First-principles data

tetragonal PbSn4SeTe4 (I4mm), biaxial ε∥ = +3%, (100) plane / optB86b-vdW (remark: doubtful: the gap is so narrow that the bands may be crossed or inverted) / calculated Eg: 0.05 eV
trigonal LiInAs (P-3m1) / HSE12 / calculated Eg: 0.70 eV
monoclinic ordered In0.5Al0.5BN2 (Pm), uniaxially strained by -2.25% along [001] / HSE06 / calculated Eg: 3.70 eV
GaBP2 (P-4m2), -0.5% uniaxial strain along [001] / MN12-SX / calculated Eg: 1.12 eV
In4Al3NP6 (R3m), on the lattice of Ga4Al3NP6 / vdW-DF-cx (remark: doubtful: the gap is so narrow that the bands may be crossed or inverted) / calculated Eg: 0.08 eV
rhombohedral ordered K0.5Na0.5PbBr3 (R3) / TASK / calculated Eg: 4.15 eV
K4InI3Br2 (C2/m), +3% uniaxial strain along [010], other dimensions held / LDA / calculated Eg: 2.71 eV
tetragonal La6MnZnN2 (I4/mmm), biaxial ε∥ = +2.4%, (110) plane / r2SCAN (remark: doubtful: the cell isn't fully relaxed) / calculated Eg: 0.00 eV
white phosphorus (P-1), P = 0.5 GPa / LDA / calculated Eg: 2.62 eV; vs measured: P (fibrous red phosphorus, P-1) at ambient pressure: band gap = 1.9 eV
GeSi7C2 (R3m), at 6 GPa / r2SCAN+SOC / calculated Eg: 0.00 eV
Hf3Zr2SSe9 (P3m1) / DD-r2SCANH / calculated Eg: 1.13 eV
orthorhombic ordered InP0.2As0.2Sb0.6 (Imm2), P = 1 GPa / HSE06 / calculated Eg: 0.39 eV
tetragonal TaCu3 (P4/mmm) / N12-SX / calculated Eg: 0.00 eV
Hf2S (P63/mmc) / HSE03 / calculated Eg: 0.00 eV
trigonal Mg2ZnO3 (P3m1), P = 6 GPa / LDA / calculated Eg: 2.08 eV
monoclinic hafnium oxide, P = 2 GPa / HSE06 / calculated Eg: 5.70 eV; vs measured: HfO2 (monoclinic, P21/c) at ambient pressure: band gap = 5.7 eV